Simulation summary

Within transition-state theory on RPBE//r²SCAN+rVV10, the reaction Mg-O-H* + TiCl4 → Mg-O-TiCl3* + HCl (next cycle's ligand exchange; following O-H* + MgCp2 → O-Mg(C5H5)* + CpH and then O-Mg(C5H5)* + H2O → O-Mg(OH)* + CpH; the grafted Mg is bonded to two O and one OH of the surface) on α-cristobalite SiO$_2$(101) surface with 4.9 single silanol groups/nm² (1.63 nm² cell) (remark: r2SCAN+rVV10 missed its lab check on barriers; other bonds change too; the reference surface relaxed to a lower form; the starting fragment isn't quite the equation's) is found to have a base-10 logarithm of the forward reaction rate constant (s⁻¹) from the adsorbed complex at 100 °C of 7.5, a base-10 logarithm of the forward reaction rate constant (s⁻¹) from the adsorbed complex at 200 °C of 8.6, a base-10 logarithm of the forward reaction rate constant (s⁻¹) from the adsorbed complex at 300 °C of 9.3 and a base-10 logarithm of the forward reaction rate constant (s⁻¹) from the adsorbed complex at 400 °C of 9.8.